Simulation summary

According to rigid-ion Morse (force field), MgSnO3 [Cmcm] has a volume of 11.0 Å³ per atom.